DFT results

Formula; Symmetry; Theory; E_f [eV/atom]
Nb2S3Te; P3m1; PBE+D3(BJ); -0.97